Compound, System, Method, Remark, DOS near EF (about ±0.2 eV) [states/eV per atom]
Y2CoAl4Ge2, "(001)-oriented film, film thickness ~10 Å, plane indexed on the ordered lattice", LDA+SOC, doubtful, 0.618